First-principles data

With r2SCAN+rVV10, we obtain for LiRaPo2 (space group P4/nmm) a PDOS(E_F) of radium 6d orbitals per eV per atom of Ra of 0.053 and a PDOS(E_F) of polonium 6p orbitals per eV per atom of Po of 0.19.
Calculations on the Cr-Au-Al compound CrAu6Al2 (space group Fmmm, No. 69) with r²SCAN yield a maximum ρλ over the transport axes of 31.8 ×10⁻¹⁶ Ω m².